Simulation summary

We ran DFT-r2SCAN on the (10-10) surface of W2C (P-31m) and found that its E_vac − EF is 4.23 eV. Experiment gives W2C (phase not stated) a work function of 4.58 eV (Richardson constant 190 A/cm2K2).

When a (010) slab of Hf2NbC2 (C2/c) is calculated with DFT-r2SCAN, the E_vac − EF is 2.71 eV.